Computed values

The point defect P_Te (next to 3 Hg and 1 Mg) in monoclinic MgHg2STe2 in Cm (sublattice concentration 1/12) was studied in SG4 (remark: doubtful: it includes the strain energy of another functional's geometry), where its ΔE_sub equals 1.23 eV. The point defect N_B in tetragonal Mg2TiIr5B2 in P4/mbm (sublattice concentration 1/8) was studied in r²SCAN, where its ΔE_sub equals 3.73 eV. Within r²SCAN, Sb substituting for Ca (8-fold site) in Ca4IrO6 in R-3c (1 in 16) is found to have a ΔE_sub of 4.81 eV. The point defect Pd_Ir (site 1 of 3) in orthorhombic La2ScIr4Sb3 in C222 (sublattice concentration 1/12) was studied in optB86b-vdW (remark: doubtful: it includes the strain energy of another functional's geometry), where its ΔE_sub equals -0.46 eV.